Calculated properties

[transition-state theory on rev-vdW-DF2//r²SCAN+rVV10] alpha-cristobalite SiO2(101) with 4.9 surface Si-H sites/nm², reaction Ru(PhEt)(Et-chd) → Ru(PhEt)* + Et-chd (with further changes of bonds; Ru(PhEt)(Et-chd) = (1-ethyl-1,4-cyclohexadiene)(ethylbenzene)ruthenium), in-plane cell area 1.63 nm², pressure of the gas 10 Pa (remark: this method missed its lab check on sticking probabilities; a lower path may exist; an upper limit; from a constrained structure, not a true saddle; with estimated vibrations): Arrhenius activation energy of the reaction from the adsorbed state (250 °C) = 1.57 eV, log10 of the rate constant of the reaction from the adsorbed state in s⁻¹ (250 °C) = -1.7, log10 of the reaction probability per collision (250 °C) = -14.7
[transition-state theory on optB88-vdW//r²SCAN+rVV10] amorphous HfO2 with 6.7 OH per nm², reaction O-H* + HfCl4 → O-HfCl3* + HCl at a full inhibitor layer of FC6H4NH2 (bound by FC6H4NH2 + OH* → C6H5NF* + H2O; 3.3 per nm²), 1.19 nm² cell, gas at 10 Pa (remark: not checked against measurements; from a constrained structure, not a true saddle; one patch of a glass that a learned potential made; the top may be a constrained point on the way into the layer; with estimated vibrations): Arrhenius activation energy of the reaction from the adsorbed state (250 °C) = 0.43 eV, log10 of the rate constant of the reaction from the adsorbed state in s⁻¹ (250 °C) = 9.6, log10 of the reaction probability per collision (250 °C) = -0.9